First-principles data

Q: What does r2SCAN ΔSCF give for a Zr atom (bonded to 8 O at 2.10 to 2.53 Å; bonded to the added O; 2.9 Å into the monoclinic ZrO2(010) from the electrode's outer plane) at interstitial O (2.5 Å into the monoclinic ZrO2(010) from the electrode's outer plane) in a stack of monoclinic ZrO2(010) between TiN(001) electrodes with 5.5 more O per nm² (remark: atoms' shifts narrowly missed their lab check; one small model of the interface; includes a wider rearrangement of the stack; atoms move off their sites; without the defect, a final state screened by an electron from the metal, up to 1 eV under the poorly screened one; a final state screened by an electron from the metal, up to 1 eV under the poorly screened one)?
A: The Zr 3d chemical shift relative to the same atom in the absence of the defect is -0.06 eV.

Q: What does r2SCAN-D4/SMD//B3LYP-D4 with no outer waters give for the aqueous half-reaction [VOF4(H2O)]⁻ + H⁺ + e⁻ ⇌ [VF4(OH)(H2O)]⁻ (remark: the same calculation in ωB97M-V/SMD missed its lab check; the method's mean absolute error on like measurements is 0.26 V)?
A: The standard reduction potential on the SHE scale is 0.08 V.